Calculations on hcp Ru (10-13)[1-210] symmetric tilt grain boundary containing Ti (one solute atom per 0.67 nm²) with DFT-r2SCAN (remark: not checked against measurements; the host has moments that may be an artifact) yield a solute segregation energy at the fracture surface, lowest-energy site of both surfaces, relative to a substitutional site in bulk Ru (negative means attraction to the surface) of -0.58 eV. Calculations on gaseous Ru(N2)⁻ (doublet, anion of: (dinitrogen)ruthenium) with r2SCAN-D4//ωB97X-D3(BJ) yield an electronic energy of the quartet relative to the doublet of 0.29 eV. With HSE06 ΔSCF on r2SCAN geometries, we obtain for an In atom (with a share of the trapped electrons; neighbours O at 2.10, 2.16, 2.23 and 2.34 Å; nearest metal In at 2.74 Å; 4.59 Å from the defect) at interstitial H (charge -1; as a hydroxyl; nearest metals Ga at 2.5 Å, In at 2.6 Å, In at 2.7 Å, Ga at 2.8 Å and In at 3.1 Å) in amorphous In-Ga-Zn oxide (In:Ga:Zn = 4:1:1) (remark: not checked against measurements; a learned potential made the glass; metals trap two of the electrons, and in HSE06 such forms are almost never as stable as charge +1; includes a lasting rearrangement of the glass; without the cell's charged background, about 0.2 eV higher per unit of positive charge) an indium 3d core-level binding energy minus its mean value in the film without defects of -0.35 eV. Calculations on an In atom (bonded to 6 O at 2.01 to 2.45 Å; 0.7 Å into the amorphous SiO2 from the interface) in a stack of amorphous SiO2 film on amorphous InGaZnO4 with r2SCAN ΔSCF on HSE06 geometries (remark: atoms' shifts narrowly missed their lab check; one small model of the interface; includes this model's interface dipole) yield an In 3d chemical shift from the average binding energy in the bulk-like region of the amorphous InGaZnO4 of 1.04 eV. With LAK on r2SCAN geometries, we obtain for an O atom (bonded to 1 In and 2 Ga; 2.32 Å from the defect) at interstitial H (charge +1; as a hydroxyl; nearest metals Ga at 2.4 Å, Zn at 2.5 Å, Zn at 2.7 Å, Zn at 2.8 Å and Ga at 3.0 Å) in InGaZnO4 (amorphous) (remark: such values missed their lab check; a learned potential made the glass) a ¹⁷O quadrupole coupling C_Q (eQV_zz/h) of 5.00 MHz. With DFT-r2SCAN, we obtain for B migration by the interstitial mechanism in Ti (P63/mmc) (at the highest saddle for diffusion within the (001) plane, B next to 6 Ti) an energy ħω of the lower of the two B modes transverse to the diffusion path (frozen lattice) of 63 meV and an energy ħω of the higher of the two B modes transverse to the diffusion path (frozen lattice) of 81 meV. With r2SCAN with half a core hole, we obtain for an O atom (neighbours Ga at 1.87 Å (which has 4 O), Ga at 1.88 Å (4 O), Ga at 1.91 Å (3 O); 3.16 Å from the defect) at an O vacancy (charge 0; the missing O was bonded to 2 In and 1 Ga; nearest metals Ga at 1.5 Å, In at 1.7 Å, In at 2.7 Å, Ga at 3.1 Å and Ga at 3.2 Å) in non-crystalline In-Ga oxide of metal composition In:Ga = 1:1 (1 eV broadening, energy scale calibrated to ZnO's measured peak) (remark: not checked against measurements; a learned potential made the glass) an absolute height of the 1st of 3 peaks in the oxygen K-edge absorption spectrum of 1.22 Mb, an absolute height of the 2nd of 3 peaks in the oxygen K-edge absorption spectrum of 1.02 Mb and an O K-edge NEXAFS cross section at the 3rd of 3 maxima of 0.49 Mb. Calculations on the band of the Si-Cl stretch of Cl bonded to Si (one mode per cell) at the reacting site before the step Cl* + H* → HCl(g) (with both atoms from the first of two neighbouring top atoms that aren't dimerised (SiH-Cl and SiH-H); each site atom also has an outer H) on otherwise H-covered Ge(001)-2×1, with its top layer of Si (2.6 nm² cell) with r2SCAN+rVV10 yield an average bond length for the stretching mode of 2.071 Å and a Cartesian IFC between the bonded atoms in the bond direction of 13.8 eV/Å².